DFT results

| Formula | Symmetry | Case | lab value | Theory | Remark | Result |
|---|---|---|---|---|---|---|
| Ba2RhNi | R3m | neutral Ni vacancy, 28-atom cell, from the pure elements | - | SevenNet-l3i5 (machine-learned potential) | - | E_f 0.0 eV |
| Ag3W5 | Immm, orthorhombic | - | - | EAM (force field) | doubtful: it relaxed to a cell whose proportions differ from the given one's by over 8% | mean atomic volume 17 Å³ per atom |
| SrMg2PtSi | I4mm | - | - | DFT (r2SCAN) | - | lattice parameter along the a axis 4.460 Å; unit-cell edge length c 11.14 Å |
| AuCu3-type Sn3Yb | - | - | formation enthalpy = -42.1 kcal/mol (AuCu3 type) | r2SCAN+D3(BJ) | doubtful: it includes the strain energy of another functional's geometry | E_form -0.5 eV per atom |